Simulation summary

TASK gives V_N near the SiO2/Si3N4 interface (a-SiO2 side of interface 1, d = 1.1 Å) (remark: one site in one model; the defect moves or rebonds away from this site; its rebonding leaves an atom further out short of a bond; the same calculation in HSE06 missed its lab check) an ε(+1/0) − E_VBM, a-Si3N4 of 1.49 eV and an ε(0/-1) − E_VBM, a-Si3N4 of 2.76 eV.